At the transition-state theory with Eckart tunneling on ωB97M-V//ωB97X-D3(BJ) level, the gas-phase protolysis CoCp(CO)2 + HI → CoI(CO)2 + CpH (remark: this method missed its lab check on rates; needs a change of spin, so may be far slower) shows a log10 of the rate constant in cm³ molecule⁻¹ s⁻¹ (100 °C, triplet path, high-pressure limit) of -20.6, a log10 of the rate constant in cm³ molecule⁻¹ s⁻¹ (200 °C, triplet path, high-pressure limit) of -18.9, a log10 of the rate constant in cm³ molecule⁻¹ s⁻¹ (300 °C, triplet path, high-pressure limit) of -17.7 and a log10 of the rate constant in cm³ molecule⁻¹ s⁻¹ (400 °C, triplet path, high-pressure limit) of -16.8. According to transition-state theory with Eckart tunneling on r²SCAN-D4//ωB97X-D3(BJ), the gas-phase silylation CuCl + SiH2Cl2 → Cu(SiHCl2) + HCl (remark: not checked against measurements) has a log10 of the rate constant in cm³ molecule⁻¹ s⁻¹ (100 °C, high-pressure limit) of -16.4, a log10 of the rate constant in cm³ molecule⁻¹ s⁻¹ (200 °C, high-pressure limit) of -15.6, a log10 of the rate constant in cm³ molecule⁻¹ s⁻¹ (300 °C, high-pressure limit) of -15.0 and a log10 of the rate constant in cm³ molecule⁻¹ s⁻¹ (400 °C, high-pressure limit) of -14.6. According to transition-state theory with Eckart tunneling on PBE0-D3(BJ)//ωB97X-D3(BJ), the gas-phase ligand exchange Pt(acac)2 + BH3 → PtH(acac) + BH2OC(CH3)(CHC(CH3)(O)) (acac: acetylacetonate) (remark: not checked against measurements; the pair may be trapped as a complex) has a log10 of the rate constant in cm³ molecule⁻¹ s⁻¹ (100 °C, high-pressure limit) of -17.1, a log10 of the rate constant in cm³ molecule⁻¹ s⁻¹ (200 °C, high-pressure limit) of -16.3, a log10 of the rate constant in cm³ molecule⁻¹ s⁻¹ (300 °C, high-pressure limit) of -15.7 and a log10 of the rate constant in cm³ molecule⁻¹ s⁻¹ (400 °C, high-pressure limit) of -15.3. At the transition-state theory with Eckart tunneling on PBE0-D3(BJ)//ωB97X-D3(BJ) level, the gas-phase reaction Ru(C2H5)Cp(CO)2 + Si(NH2)4 → Ru(NHSi(NH2)3)Cp(CO)2 + C2H6 (second reactant: a molecular model of an amino group; surface modeled: silicon nitride) (remark: not checked against measurements; another of the model's groups binds in the highest saddle, which may lie too low) shows a log10 of the rate constant in cm³ molecule⁻¹ s⁻¹ (100 °C, high-pressure limit) of -36.3, a log10 of the rate constant in cm³ molecule⁻¹ s⁻¹ (200 °C, high-pressure limit) of -32.2, a log10 of the rate constant in cm³ molecule⁻¹ s⁻¹ (300 °C, high-pressure limit) of -29.4 and a log10 of the rate constant in cm³ molecule⁻¹ s⁻¹ (400 °C, high-pressure limit) of -27.5. At the transition-state theory with Eckart tunneling on PW6B95-D3(BJ)//ωB97X-D3(BJ) level, the reaction of ZrF$_4$ with Si$_2$H$_6$ to form Zr(SiH$_3$)F$_3$ and SiH$_3$F in the gas phase (remark: not checked against measurements) shows a log10 of the rate constant in cm³ molecule⁻¹ s⁻¹ (100 °C, high-pressure limit) of -31.9, a log10 of the rate constant in cm³ molecule⁻¹ s⁻¹ (200 °C, high-pressure limit) of -28.1, a log10 of the rate constant in cm³ molecule⁻¹ s⁻¹ (300 °C, high-pressure limit) of -25.6 and a log10 of the rate constant in cm³ molecule⁻¹ s⁻¹ (400 °C, high-pressure limit) of -23.8. At the transition-state theory with Eckart tunneling on ωB97M-V//ωB97X-D3(BJ) level, the gas-phase abstraction MoH2Cp2 + O → MoHCp2 + OH (remark: not checked against measurements; in ωB97M-V at 300 °C it's limited by collisions, so only an upper bound; overstated, as the saddle lies below the reactants; the pair may be trapped as a complex) shows a log10 of the rate constant in cm³ molecule⁻¹ s⁻¹ (100 °C, high-pressure limit) of -9.2, a log10 of the rate constant in cm³ molecule⁻¹ s⁻¹ (200 °C, high-pressure limit) of -9.2, a log10 of the rate constant in cm³ molecule⁻¹ s⁻¹ (300 °C, high-pressure limit) of -9.2 and a log10 of the rate constant in cm³ molecule⁻¹ s⁻¹ (400 °C, high-pressure limit) of -9.1. At the transition-state theory with Eckart tunneling on CCSD(T)//ωB97X-D3(BJ) level, the exchange reaction MoOF$_4$(g) + SiH$_2$Cl$_2$(g) → MoOClF$_3$(g) + SiH$_2$ClF(g) (remark: not checked against measurements; its basis overbinds saddles with such heavy atoms, so the barrier is probably too low) shows a log10 of the rate constant in cm³ molecule⁻¹ s⁻¹ (100 °C, high-pressure limit) of -21.4, a log10 of the rate constant in cm³ molecule⁻¹ s⁻¹ (200 °C, high-pressure limit) of -19.9, a log10 of the rate constant in cm³ molecule⁻¹ s⁻¹ (300 °C, high-pressure limit) of -18.9 and a log10 of the rate constant in cm³ molecule⁻¹ s⁻¹ (400 °C, high-pressure limit) of -18.2. According to transition-state theory with Eckart tunneling on PBE0-D3(BJ)//ωB97X-D3(BJ), the vapor-phase exchange reaction of Si(CH3)3(N(CH3)2) with AlCl3 producing SiCl(CH3)2(N(CH3)2) and Al(CH3)Cl2 (remark: not checked against measurements; the pair may be trapped as a complex) has a log10 of the rate constant in cm³ molecule⁻¹ s⁻¹ (100 °C, high-pressure limit) of -23.7, a log10 of the rate constant in cm³ molecule⁻¹ s⁻¹ (200 °C, high-pressure limit) of -21.9, a log10 of the rate constant in cm³ molecule⁻¹ s⁻¹ (300 °C, high-pressure limit) of -20.8 and a log10 of the rate constant in cm³ molecule⁻¹ s⁻¹ (400 °C, high-pressure limit) of -20.0. According to transition-state theory with Eckart tunneling on ωB97M-V//ωB97X-D3(BJ), the gas-phase reaction Al(CH3CH(CH3)O)(CH3)2 + cyclo[OSiH2OSiH2OSiH2OSiH2] → Al(OSiH2OSiH2OSiH2OSiH2OCH(CH3)2)(CH3)2 (second reactant: a molecular model of a siloxane ring of four Si; surface modeled: silica) (remark: not checked against measurements; overstated, as the saddle lies below the reactants) has a log10 of the rate constant in cm³ molecule⁻¹ s⁻¹ (100 °C, high-pressure limit) of -9.6, a log10 of the rate constant in cm³ molecule⁻¹ s⁻¹ (200 °C, high-pressure limit) of -9.6, a log10 of the rate constant in cm³ molecule⁻¹ s⁻¹ (300 °C, high-pressure limit) of -10.2 and a log10 of the rate constant in cm³ molecule⁻¹ s⁻¹ (400 °C, high-pressure limit) of -11.2. At the transition-state theory with Eckart tunneling on ωB97M-V//ωB97X-D3(BJ) level, the gas-phase reaction Hf(CH3O)(MeCp)2(CH3) + Si(OH)(NH2)3 → Hf(OSi(NH2)3)(CH3O)(MeCp)(CH3) + MeCpH (second reactant: a molecular model of a silanol on nitride; surface modeled: silicon nitride; MeCpH: 1-methylcyclopentadiene) (remark: not checked against measurements) shows a log10 of the rate constant in cm³ molecule⁻¹ s⁻¹ (100 °C, high-pressure limit) of -22.9, a log10 of the rate constant in cm³ molecule⁻¹ s⁻¹ (200 °C, high-pressure limit) of -21.7, a log10 of the rate constant in cm³ molecule⁻¹ s⁻¹ (300 °C, high-pressure limit) of -20.9 and a log10 of the rate constant in cm³ molecule⁻¹ s⁻¹ (400 °C, high-pressure limit) of -20.3. According to transition-state theory with Eckart tunneling on ωB97M-V//ωB97X-D3(BJ), the gas-phase ligand exchange Ni(CH2CHCH2)Cp + AlCl3 → Ni(CH2CHCH2)Cl + AlCpCl2 (remark: not checked against measurements; in ωB97M-V at 300 °C it's limited by the products' separation, so only an upper bound; overstated, as the saddle lies below the reactants) has a log10 of the rate constant in cm³ molecule⁻¹ s⁻¹ (100 °C, high-pressure limit) of -21.2, a log10 of the rate constant in cm³ molecule⁻¹ s⁻¹ (200 °C, high-pressure limit) of -18.4, a log10 of the rate constant in cm³ molecule⁻¹ s⁻¹ (300 °C, high-pressure limit) of -16.5 and a log10 of the rate constant in cm³ molecule⁻¹ s⁻¹ (400 °C, high-pressure limit) of -15.2. At the transition-state theory with Eckart tunneling on PBE0-D3(BJ)//ωB97X-D3(BJ) level, the gas-phase reaction MoCl5 + Si(OOH)(OSiH3)3 → Mo(OOSi(OSiH3)3)Cl4 + HCl (second reactant: a molecular model of a hydroperoxide; surface modeled: silica) (remark: not checked against measurements; another of the model's groups binds in the highest saddle, which may lie too low) shows a log10 of the rate constant in cm³ molecule⁻¹ s⁻¹ (100 °C, high-pressure limit) of -18.5, a log10 of the rate constant in cm³ molecule⁻¹ s⁻¹ (200 °C, high-pressure limit) of -18.3, a log10 of the rate constant in cm³ molecule⁻¹ s⁻¹ (300 °C, high-pressure limit) of -18.1 and a log10 of the rate constant in cm³ molecule⁻¹ s⁻¹ (400 °C, high-pressure limit) of -17.9. At the transition-state theory with Eckart tunneling on r²SCAN-D4//ωB97X-D3(BJ) level, the gas-phase reaction of MoCl5 with (CH3)2NNH2 to form Mo(CH3N(CH3)NH)Cl4 by proton transfer and HCl elimination (remark: the same calculation in ωB97M-V missed its lab check on rates; overstated, as the saddle lies below the reactants) shows a log10 of the rate constant in cm³ molecule⁻¹ s⁻¹ (100 °C, high-pressure limit) of -9.6, a log10 of the rate constant in cm³ molecule⁻¹ s⁻¹ (200 °C, high-pressure limit) of -10.5, a log10 of the rate constant in cm³ molecule⁻¹ s⁻¹ (300 °C, high-pressure limit) of -11.4 and a log10 of the rate constant in cm³ molecule⁻¹ s⁻¹ (400 °C, high-pressure limit) of -12.0. At the transition-state theory with Eckart tunneling on PW6B95-D3(BJ)//ωB97X-D3(BJ) level, the exchange reaction TiF$_4$(g) + SiH$_2$Cl$_2$(g) → TiClF$_3$(g) + SiH$_2$ClF(g) (remark: not checked against measurements) shows a log10 of the rate constant in cm³ molecule⁻¹ s⁻¹ (100 °C, high-pressure limit) of -22.7, a log10 of the rate constant in cm³ molecule⁻¹ s⁻¹ (200 °C, high-pressure limit) of -20.9, a log10 of the rate constant in cm³ molecule⁻¹ s⁻¹ (300 °C, high-pressure limit) of -19.7 and a log10 of the rate constant in cm³ molecule⁻¹ s⁻¹ (400 °C, high-pressure limit) of -18.8. At the transition-state theory with Eckart tunneling on r²SCAN-D4//ωB97X-D3(BJ) level, the gas-phase ligand exchange Ru(dmpd)2 + AlH3 → RuH(dmpd) + AlH2(dmpd) (dmpd: 2,4-dimethylpentadienyl) (remark: not checked against measurements; in ωB97M-V at 300 °C it's limited by the products' separation, so only an upper bound; one step's saddle wasn't found in DFT) shows a log10 of the rate constant in cm³ molecule⁻¹ s⁻¹ (100 °C, high-pressure limit) of -28.8, a log10 of the rate constant in cm³ molecule⁻¹ s⁻¹ (200 °C, high-pressure limit) of -23.9, a log10 of the rate constant in cm³ molecule⁻¹ s⁻¹ (300 °C, high-pressure limit) of -20.7 and a log10 of the rate constant in cm³ molecule⁻¹ s⁻¹ (400 °C, high-pressure limit) of -18.4. According to transition-state theory with Eckart tunneling on r²SCAN-D4//ωB97X-D3(BJ), H + HfI$_4$ → HI + HfI$_3$ (abstraction, gas phase) (remark: not checked against measurements; a lower saddle may exist; part of the path wasn't followed, so the barrier may be higher; strong spin-orbit coupling is left out) has a log10 of the rate constant in cm³ molecule⁻¹ s⁻¹ (100 °C, high-pressure limit) of -14.7, a log10 of the rate constant in cm³ molecule⁻¹ s⁻¹ (200 °C, high-pressure limit) of -13.5, a log10 of the rate constant in cm³ molecule⁻¹ s⁻¹ (300 °C, high-pressure limit) of -12.7 and a log10 of the rate constant in cm³ molecule⁻¹ s⁻¹ (400 °C, high-pressure limit) of -12.2. According to transition-state theory with Eckart tunneling on r²SCAN-D4//ωB97X-D3(BJ), the gas-phase abstraction Cu(iPr-amd) + H → Cu(CH3CH(CH3)NC(CH3)NC(CH3)CH3) + H2 (iPr-amd: N,N'-diisopropylacetamidinate) (remark: not checked against measurements; in ωB97M-V at 300 °C it's limited by collisions, so only an upper bound; overstated, as the saddle lies below the reactants) has a log10 of the rate constant in cm³ molecule⁻¹ s⁻¹ (100 °C, high-pressure limit) of -8.7, a log10 of the rate constant in cm³ molecule⁻¹ s⁻¹ (200 °C, high-pressure limit) of -8.6, a log10 of the rate constant in cm³ molecule⁻¹ s⁻¹ (300 °C, high-pressure limit) of -8.6 and a log10 of the rate constant in cm³ molecule⁻¹ s⁻¹ (400 °C, high-pressure limit) of -8.5. At the transition-state theory with Eckart tunneling on PW6B95-D3(BJ)//ωB97X-D3(BJ) level, the gas-phase reaction H2O + cyclo[NHSiH2NHSiH2] → NH2SiH2NHSiH2OH (second reactant: a molecular model of a silazane ring of two Si; surface modeled: silicon nitride) (remark: not checked against measurements; a structure keeps a stray imaginary mode) shows a log10 of the rate constant in cm³ molecule⁻¹ s⁻¹ (100 °C, high-pressure limit) of -21.6, a log10 of the rate constant in cm³ molecule⁻¹ s⁻¹ (200 °C, high-pressure limit) of -19.9, a log10 of the rate constant in cm³ molecule⁻¹ s⁻¹ (300 °C, high-pressure limit) of -18.8 and a log10 of the rate constant in cm³ molecule⁻¹ s⁻¹ (400 °C, high-pressure limit) of -17.9. According to transition-state theory with Eckart tunneling on ωB97M-V//ωB97X-D3(BJ), the gas-phase reaction MoO2Br2 + Si(OH)(OSiH3)3 → MoO2(OH)Br + SiBr(OSiH3)3 (second reactant: a molecular model of a lone silanol; surface modeled: silica) (remark: not checked against measurements) has a log10 of the rate constant in cm³ molecule⁻¹ s⁻¹ (100 °C, high-pressure limit) of -28.1, a log10 of the rate constant in cm³ molecule⁻¹ s⁻¹ (200 °C, high-pressure limit) of -25.8, a log10 of the rate constant in cm³ molecule⁻¹ s⁻¹ (300 °C, high-pressure limit) of -24.3 and a log10 of the rate constant in cm³ molecule⁻¹ s⁻¹ (400 °C, high-pressure limit) of -23.1. According to transition-state theory with Eckart tunneling on PBE0-D3(BJ)//ωB97X-D3(BJ), the gas-phase ligand exchange Ru(EtCp)(dmpd) + Al(CH3)3 → Ru(dmpd)(CH3) + Al(EtCp)(CH3)2 (dmpd: 2,4-dimethylpentadienyl) (remark: not checked against measurements; in ωB97M-V at 300 °C it's limited by the products' separation, so only an upper bound) has a log10 of the rate constant in cm³ molecule⁻¹ s⁻¹ (100 °C, high-pressure limit) of -40.8, a log10 of the rate constant in cm³ molecule⁻¹ s⁻¹ (200 °C, high-pressure limit) of -33.8, a log10 of the rate constant in cm³ molecule⁻¹ s⁻¹ (300 °C, high-pressure limit) of -29.3 and a log10 of the rate constant in cm³ molecule⁻¹ s⁻¹ (400 °C, high-pressure limit) of -26.2. According to transition-state theory with Eckart tunneling on PBE0-D3(BJ)//ωB97X-D3(BJ), the gas-phase ligand exchange BBr3 + AlH3 → BHBr2 + AlH2Br (remark: not checked against measurements; in ωB97M-V at 300 °C it's limited by collisions, so only an upper bound; overstated, as the saddle lies below the reactants) has a log10 of the rate constant in cm³ molecule⁻¹ s⁻¹ (100 °C, high-pressure limit) of -9.4, a log10 of the rate constant in cm³ molecule⁻¹ s⁻¹ (200 °C, high-pressure limit) of -9.3, a log10 of the rate constant in cm³ molecule⁻¹ s⁻¹ (300 °C, high-pressure limit) of -9.3 and a log10 of the rate constant in cm³ molecule⁻¹ s⁻¹ (400 °C, high-pressure limit) of -9.2. At the transition-state theory with Eckart tunneling on PBE0-D3(BJ)//ωB97X-D3(BJ) level, the gas-phase reaction Hf(CH3)2Cp2 + cyclo[NHSiH2NHSiH2] → Hf(NHSiH2NHSiH2CH3)(CH3)Cp2 (second reactant: a molecular model of a silazane ring of two Si; surface modeled: silicon nitride) (remark: not checked against measurements; a structure keeps a stray imaginary mode) shows a log10 of the rate constant in cm³ molecule⁻¹ s⁻¹ (100 °C, high-pressure limit) of -24.1, a log10 of the rate constant in cm³ molecule⁻¹ s⁻¹ (200 °C, high-pressure limit) of -22.6, a log10 of the rate constant in cm³ molecule⁻¹ s⁻¹ (300 °C, high-pressure limit) of -21.7 and a log10 of the rate constant in cm³ molecule⁻¹ s⁻¹ (400 °C, high-pressure limit) of -21.0. According to transition-state theory with Eckart tunneling on r²SCAN-D4//ωB97X-D3(BJ), the gas-phase oxidative addition Pt(CH3)2 + SiH2Cl2 → Pt(SiH2Cl)(CH3)2Cl (remark: the same calculation in ωB97M-V missed its lab check on rates; overstated, as the saddle lies below the reactants; may be far slower at low pressure) has a log10 of the rate constant in cm³ molecule⁻¹ s⁻¹ (100 °C, high-pressure limit) of -9.6, a log10 of the rate constant in cm³ molecule⁻¹ s⁻¹ (200 °C, high-pressure limit) of -9.5, a log10 of the rate constant in cm³ molecule⁻¹ s⁻¹ (300 °C, high-pressure limit) of -9.6 and a log10 of the rate constant in cm³ molecule⁻¹ s⁻¹ (400 °C, high-pressure limit) of -9.9. According to transition-state theory with Eckart tunneling on CCSD(T)//ωB97X-D3(BJ), the gas-phase oxidative addition Ni(CO)3 + H2 → NiH2(CO)3 (remark: the same calculation in ωB97M-V missed its lab check on rates; a large T1 diagnostic; may be far slower at low pressure; its basis overbinds saddles with such heavy atoms, so the barrier is probably too low) has a log10 of the rate constant in cm³ molecule⁻¹ s⁻¹ (100 °C, high-pressure limit) of -31.2, a log10 of the rate constant in cm³ molecule⁻¹ s⁻¹ (200 °C, high-pressure limit) of -27.1, a log10 of the rate constant in cm³ molecule⁻¹ s⁻¹ (300 °C, high-pressure limit) of -24.4 and a log10 of the rate constant in cm³ molecule⁻¹ s⁻¹ (400 °C, high-pressure limit) of -22.4.